Simulation summary

Q: What does ωB97M-V/SMD//B3LYP-D4 give for TS2 of the aqueous In(OH)₂(H₂O)-OIn(OH)₂(H₂O) + HF + H₃O⁺ reaction (In–O cleavage, cluster model of In₂O₃) (3 further explicit waters, etchant at 1 mol/L, its parts already together, a path on which the metal first binds the new group; at this point: In-O breaks and H transfer)?
A: The In-O Wiberg bond order (bond to the leaving group) is 0.08, the intrinsic atomic orbital charge on the central In is 1.69 e and the intrinsic atomic orbital charge on the leaving O is -0.91 e.

Q: What does ωB97M-V/SMD//B3LYP-D4 give for the second transition state in the aqueous cleavage of the In-O bond of In(OH)2(H2O)-OSn(OH)3 (a cluster model of an oxide of In, Ga, Zn or Sn, such as IGZO or ITO) by HCl (3 further explicit waters, etchant at 1 mol/L, its parts already together, a path on which the metal first binds the new group; at this point: In-O breaks)?
A: The In-O Wiberg bond order (bond to the leaving group) is 0.07, the intrinsic atomic orbital charge on the central In is 1.48 e and the intrinsic atomic orbital charge on the leaving O is -0.88 e.

Q: What does ωB97M-V/SMD//B3LYP-D4 give for the third transition state in the aqueous cleavage of the In-O bond of [In(OH)3-OSi(OH)3]⁻ (a cluster model of a silicate of In) by F⁻ (3 further explicit waters, etchant at 1 mol/L, a path on which the metal first binds the new group; at this point: In-O breaks) (remark: continuum solvation is poor at so high a charge)?
A: The In-O Wiberg bond order (bond to the leaving group) is 0.07, the intrinsic atomic orbital charge on the central In is 1.53 e and the intrinsic atomic orbital charge on the leaving O is -0.93 e.

Task: estimate the ωB97M-V/SMD//B3LYP-D4 result for the first transition state in the aqueous cleavage of the In-O bond of In(OH)2(H2O)-OSi(OH)3 (a cluster model of a silicate of In) by HF (3 further explicit waters, etchant at 1 mol/L, a path on which the metal first binds the new group; at this point: In-F forms).
Answer: In-O Wiberg bond order (bond to the leaving group) 0.52, intrinsic atomic orbital charge on the central In 1.61 e, intrinsic atomic orbital charge on the leaving O -1.07 e and In-F Wiberg bond order (forming bond) 0.11

Task: estimate the ωB97M-V/SMD//B3LYP-D4 result for the intermediate in the aqueous cleavage of the In-O bond of In(OH)2(H2O)-OZn(OH)(H2O)2 (a cluster model of an oxide of In, Ga, Zn or Sn, such as IGZO or ITO) by F⁻ (3 further explicit waters, etchant at 1 mol/L, a path on which the metal first binds the new group; at this point: with the bond whole and a new group other than water on the metal).
Answer: In-O Wiberg bond order (bond to the leaving group) 0.42, intrinsic atomic orbital charge on the central In 1.56 e, intrinsic atomic orbital charge on the leaving O -1.05 e and In-F Wiberg bond order (new bond) 0.31

Q: What does ωB97M-V/SMD//B3LYP-D4 give for the third transition state for cleavage of the In–O bond in the In₂O₃ cluster model InF₂(H₂O)-OIn(OH)₂(H₂O) by HF₂⁻ in aqueous solution (3 further explicit waters, etchant at 1 mol/L, a path on which the metal first binds the new group; at this point: In-O breaks)?
A: The In-O Wiberg bond order (bond to the leaving group) is 0.06, the intrinsic atomic orbital charge on the central In is 1.67 e and the intrinsic atomic orbital charge on the leaving O is -0.93 e.

Q: What does ωB97M-V/SMD//B3LYP-D4 give for the first intermediate in the aqueous cleavage of the In-O bond of In(OH)2(H2O)-OIn(OH)2(H2O) (a cluster model of In2O3) by H3PO4 (3 further explicit waters, etchant at 1 mol/L, a path on which the metal first binds the new group; at this point: with the bond whole and a new group other than water on the metal)?
A: The In-O Wiberg bond order (bond to the leaving group) is 0.39, the intrinsic atomic orbital charge on the central In is 1.60 e and the intrinsic atomic orbital charge on the leaving O is -0.91 e.

Task: estimate the ωB97M-V/SMD//B3LYP-D4 result for the second intermediate in the aqueous cleavage of the In-O bond of In(OH)2(H2O)-OSi(OH)3 (a cluster model of a silicate of In) by F⁻ (3 further explicit waters, etchant at 1 mol/L, a path on which the metal first binds the new group; at this point: with the bond whole and a new group other than water on the metal).
Answer: In-O Wiberg bond order (bond to the leaving group) 0.21, intrinsic atomic orbital charge on the central In 1.60 e, intrinsic atomic orbital charge on the leaving O -0.89 e and In-F Wiberg bond order (new bond) 0.42

Q: What does ωB97M-V/SMD//B3LYP-D4 give for the second intermediate in the aqueous cleavage of the In-O bond of [In(OH)3-OSi(OH)3]⁻ (a cluster model of a silicate of In) by F⁻ (3 further explicit waters, etchant at 1 mol/L, a path on which the metal first binds the new group; at this point: with the bond whole and a new group other than water on the metal) (remark: continuum solvation is poor at so high a charge)?
A: The In-O Wiberg bond order (bond to the leaving group) is 0.14, the intrinsic atomic orbital charge on the central In is 1.52 e, the intrinsic atomic orbital charge on the leaving O is -0.91 e and the In-F Wiberg bond order (new bond) is 0.39.

Task: estimate the ωB97M-V/SMD//B3LYP-D4 result for the third transition state for cleavage of the In–O bond in the In₂O₃ cluster model In(OH)₂(H₂O)-OIn(OH)₂(H₂O) by H₂PO₄⁻ in aqueous solution (3 further explicit waters, etchant at 1 mol/L, a path on which the metal first binds the new group; at this point: In-O breaks).
Answer: In-O Wiberg bond order (bond to the leaving group) 0.08, intrinsic atomic orbital charge on the central In 1.57 e and intrinsic atomic orbital charge on the leaving O -0.91 e

Task: estimate the ωB97M-V/SMD//B3LYP-D4 result for the intermediate in the aqueous cleavage of the In-O bond of In(OH)F(H2O)-OIn(OH)2(H2O) (a cluster model of In2O3) by HF with H3O⁺ (3 further explicit waters, etchant at 1 mol/L, its parts already together, a path on which the metal first binds the new group; at this point: with the bond whole and a new group other than water on the metal).
Answer: In-O Wiberg bond order (bond to the leaving group) 0.36, intrinsic atomic orbital charge on the central In 1.65 e and intrinsic atomic orbital charge on the leaving O -0.87 e

Task: estimate the ωB97M-V/SMD//B3LYP-D4 result for the third transition state in the aqueous cleavage of the In-O bond of In(OH)2(H2O)-OZn(OH)(H2O)2 (a cluster model of an oxide of In, Ga, Zn or Sn, such as IGZO or ITO) by oxalic acid (3 further explicit waters, etchant at 1 mol/L, a path on which the metal first binds the new group; at this point: In-O breaks).
Answer: In-O Wiberg bond order (bond to the leaving group) 0.07, intrinsic atomic orbital charge on the central In 1.57 e and intrinsic atomic orbital charge on the leaving O -1.07 e

Task: estimate the ωB97M-V/SMD//B3LYP-D4 result for the first transition state in the aqueous cleavage of the In-O bond of In(OH)2(H2O)-OGa(OH)2(H2O) (a cluster model of an oxide of In, Ga, Zn or Sn, such as IGZO or ITO) by H2O2 (keeping its O-O bond) (3 further explicit waters, etchant at 1 mol/L, a path on which the metal first binds the new group; at this point: In-O forms).
Answer: In-O Wiberg bond order (bond to the leaving group) 0.35, intrinsic atomic orbital charge on the central In 1.60 e, intrinsic atomic orbital charge on the leaving O -0.85 e and In-O Wiberg bond order (forming bond) 0.06

Q: What does ωB97M-V/SMD//B3LYP-D4 give for the second intermediate in the aqueous cleavage of the In-O bond of In(OH)2(H2O)-OSi(OH)3 (a cluster model of a silicate of In) by HF (3 further explicit waters, etchant at 1 mol/L, a path on which the metal first binds the new group; at this point: with the bond whole and a new group other than water on the metal)?
A: The In-O Wiberg bond order (bond to the leaving group) is 0.22, the intrinsic atomic orbital charge on the central In is 1.60 e, the intrinsic atomic orbital charge on the leaving O is -0.89 e and the In-F Wiberg bond order (new bond) is 0.43.

Task: estimate the ωB97M-V/SMD//B3LYP-D4 result for TS2 of the aqueous InF₂(H₂O)-OIn(OH)₂(H₂O) + HF + H₃O⁺ reaction (In–O cleavage, cluster model of In₂O₃) (3 further explicit waters, etchant at 1 mol/L, its parts already together, a path on which the metal first binds the new group; at this point: In-O breaks).
Answer: In-O Wiberg bond order (bond to the leaving group) 0.07, intrinsic atomic orbital charge on the central In 1.70 e and intrinsic atomic orbital charge on the leaving O -0.90 e

Task: estimate the ωB97M-V/SMD//B3LYP-D4 result for the intermediate in the aqueous cleavage of the In-O bond of In(OH)2(H2O)-OIn(OH)2(H2O) (a cluster model of In2O3) by HF with H3O⁺ (3 further explicit waters, etchant at 1 mol/L, its parts already together, a path on which the metal first binds the new group; at this point: with the bond whole and a new group other than water on the metal).
Answer: In-O Wiberg bond order (bond to the leaving group) 0.38, intrinsic atomic orbital charge on the central In 1.64 e, intrinsic atomic orbital charge on the leaving O -0.90 e and In-F Wiberg bond order (new bond) 0.46